Calculated properties

Q: What does r2SCAN give for the (11-20) face of rhombohedral Cd3HgS2Se2 in R3m (10.5 Å thick layer)?
A: The computed direct gap Eg,dir is 1.418 eV.

Task: estimate the mBEEF result for Fe substituting for Ag in L12 Pt3Ag in Pm-3m (1 in 8).
Answer: DOS within ~0.4 eV of EF 0.823 states/eV per atom, spin polarization near the Fermi level -5.47 %, total spin moment per cell 4.473 μ_B and max. atomic spin moment ms 3.590 μ_B

Q: What does rev-vdW-DF2 give for gallium replacing zinc in triclinic CdHgZnS3 in P1 (1 out of 4)?
A: The ΔE_sub is 0.70 eV.

Task: estimate the LDA result for the (010) surface of Ni3Si4 in C2/m (5.4 Å film).
Answer: DOS within ~0.2 eV of EF 0.399 states/eV per atom

Q: What does optB86b-vdW give for Te substituting for Se (site 2 of 5) in Zr2Sn2S3Se5 in P3m1 (1 in 20) (remark: doubtful: it includes the strain energy of another functional's geometry)?
A: The ΔE_sub is 0.80 eV.

Task: estimate the PET-OMat-S (machine-learned potential) result for Hg substituting for Cu (site 1 of 2) in Cu3PSe4 in Pmn21 (1 in 12).
Answer: ΔE_sub 0.55 eV

Task: estimate the HSE06 result for the (100) face of tetragonal BaCdBiF in P4/nmm (9.3 Å thick layer).
Answer: ⟨dNN⟩ 2.736 angstrom, film thickness t from the outermost nuclear positions 7.434 angstrom and separation of the closest pair of atoms 2.494 angstrom

Q: What does r2SCAN give for monoclinic Zn2Cr3O8 in C2/m?
A: The DOS within ~0.4 eV of EF is 0.308 states/eV per atom, the spin polarization near the Fermi level is 100 % and the max. atomic spin moment ms is 1.964 μ_B.

Task: estimate the PBEsol result for a neutral magnesium vacancy (next to 10 Mg and 2 Y) in hexagonal Mg14YMn in P-6m2 (supercell size: 32 atoms).
Answer: DOS within ~0.4 eV of EF 0.594 states/eV per atom, spin polarization near the Fermi level -13.13 % and total spin moment per cell 8.035 μ_B

Task: estimate the PBEsol+DMFT result for CsCl-type cobalt monosilicide.
Answer: highest long-lived on-site d-electron moment in the paramagnetic (PM) phase 0.263 μ_B and largest instantaneous d-shell moment m_inst 1.314 μ_B

Task: estimate the r2SCAN+D4 result for the (001) face of orthorhombic NaHg in Cmcm (7.7 Å thick layer) (remark: doubtful).
Answer: electron work function 2.88 eV

Q: What does r2SCAN+D4 give for the (100) face of tetragonal K4AgCl5 in I4 (19.1 Å thick layer)?
A: The electron affinity χ is 1.89 eV.

Q: What does TPSS give for TiMoGe4 in Pmn21?
A: The DOS within ~0.4 eV of EF is 0.564 states/eV per atom and the enthalpy of mixing ΔH_mix from the Pnma end members TiGe2 and MoGe2 is 53.16 meV atom⁻¹.

Task: estimate the r2SCAN result for the (111) face of cubic Rb2ReCl6 in Fm-3m (11.5 Å thick layer) (remark: not the ground state).
Answer: magnetization M 0.33 Bohr magnetons per atom

Q: What does PBEsol give for the (001) surface of TaO2 in P21/c (7.6 Å film)?
A: The E_surf is 1.29 J/m².

Q: What does HSE06 give for rhombohedral Li7TaO6 in R3?
A: The computed width of the largest electronic gap close to EF is 6.085 eV and the computed energy gap between occupied and unoccupied states is 6.085 eV.

Task: estimate the r2SCAN result for the (100) surface of ScGeSe in P4/nmm (11.0 Å film).
Answer: ⟨dNN⟩ 2.613 angstrom, film thickness t from the outermost nuclear positions 9.938 angstrom and separation of the closest pair of atoms 2.506 angstrom

Task: estimate the r2SCAN+D3(BJ) result for the (110) surface of Rb2NaRuF6 in Fm-3m (9.0 Å film).
Answer: ionization potential 4.38 eV

Q: What does r2SCAN+rVV10 give for a neutral O vacancy (site 1 of 4) in ZrVO4 in C2/m (36-atom cell) (remark: doubtful)?
A: The computed width of the largest electronic gap close to EF is 1.817 eV.

Task: estimate the HSE12 result for the (100) face of monoclinic Y5CS5 in C2/m (11.5 Å thick layer).
Answer: computed energy band gap 0.00 eV

Q: What does PBEsol give for monoclinic GaAl4PAs4 in Cm (remark: without LO-TO splitting)?
A: The highest-frequency Γ mode without LO–TO splitting is 413 1/cm.

Task: estimate the PBEsol result for La3Pt2NiSn3 in P-62m (remark: without LO-TO splitting).
Answer: highest-frequency Γ mode without LO–TO splitting 187 1/cm

Task: estimate the PBEsol result for a neutral potassium vacancy in tetragonal potassium magnesium chloride (KMgCl3) in P4/mbm (relative to the pure elements, supercell of 40 atoms).
Answer: defect formation energy 5.26 eV

Q: What does LDA give for NiSb2 in Pa-3 (remark: doubtful: it includes the strain energy of another functional's geometry)?
A: The heat of formation is -0.21 eV atom⁻¹.
Experimentally, NiSb2 (ε, Pnnm) has a formation enthalpy of -74.1 kJ/mol, or -0.256 eV/atom.